Computed values

We ran DFT-PBE on rhombohedral NiF3 (space group R-3c) and found that its density is 4.252 g/cm³, its mean distance to the nearest neighbour is 1.888 Å, its lattice constant a is 4.900 Å, its lattice constant c is 13.04 Å and its mean distance from the Ni site to its 6 nearest neighbours is 1.888 Å.
When BaB3C5 (space group Amm2) is calculated with SevenNet-l3i5 (machine-learned potential), the lowest optical phonon at the zone centre (negative if imaginary) is 84.83 cm⁻¹.
We ran MACE-MPA-0 (machine-learned potential) on Y2SbTe2S (space group P-3m1) (remark: without LO-TO splitting) and found that its top optical phonon is 259 cm⁻¹.
We ran DFT-PBE on bcc titanium (remark: doubtful: the cell is unstable against strain in DFT) and found that its elastic constant C11 is 92.50 GPa, its elastic constant C12 is 113.0 GPa and its elastic constant C44 is 40.05 GPa.